Computed values

We ran Meep, on r2SCAN+U with the gap of HSE06 on CuV2O6 (space group P-1) and found that its WGP extinction ratio at 365 nm is 0.3 dB and its wire-grid polarizer transmittance at 365 nm is 96 %.

When HgZrS2 (space group P-1) is calculated with HSE06, the calculated bandgap energy is 0.00 eV.

We ran HSE06 on NbBO4 (space group I41/amd, No. 141) and found that its calculated minimum direct band gap is 4.27 eV and its calculated Eg (with SOC) is 4.24 eV.

When MgHg2Cd2Te5 (space group R3m) (gap: HSE06, wavelength: 589, thickness: 30) is calculated with r2SCAN+rVV10, the calculated Kane energy parameter of the lowest vertical band-to-band transition is 6.70 eV.

When the (110) surface of YCo2B2C (space group I4/mmm) is calculated with r²SCAN, the work function Φ is 3.54 eV.

We ran G0W0 from r2SCAN, with spin-orbit coupling where it matters, at 300 K on Zn5TeSe4 (space group P3m1, No. 156) (start: r²SCAN, carriers: electrons) and found that its G0W0 electron density-of-states effective mass is 0.14 m_e.

We ran PBEsol on Pb2O3 (space group P21/c, No. 14) and found that its density is 9.95 g/cm3 and its formation energy with respect to competing phases is -4 meV per atom. In experiments on it, the density is 10.05 g/cm³ (298 K).

When the (105) surface plane of Mn2Fe3In3 (space group Immm, No. 71) is calculated with r²SCAN (remark: perhaps lowered by a distortion), the surface energy is 1.12 J/m2.

When LiTlSnO4 (space group Pmc21, No. 26) is calculated with HSE06, the calculated minimum direct band gap is 2.41 eV, the density is 7.40 g/cm3 and the formation energy with respect to competing phases is 23 meV per atom.

We ran r²SCAN on the (113) surface plane of Sc4CoGe8 (space group Pmm2, No. 25) (spin-restricted) and found that its surface energy is 1.00 J/m2.

We ran r2SCAN+rVV10 on Mg2GeO4 (space group Fd-3m) and found that its modulus of rigidity is 110 GPa and its Young's modulus (Y) is 274 GPa. As measured, Mg2GeO4 (Fd-3m) has a shear modulus of 110 GPa (spinel, single crystal, 298 K).

When Sr2Ta2O7 (space group Cmcm, No. 63) is calculated with HSE06, the calculated minimum direct band gap is 4.46 eV. Experimentally, Sr2Ta2O7 (Cmcm) has a band gap of 4.5 eV.